Simulation summary

TlInSe2 in I4/mcm, No. 140, (1 0 1) face, 5.1 Å thick layer
functional: DFT (LDA)
E_vac − E_CBM: 3.90 eV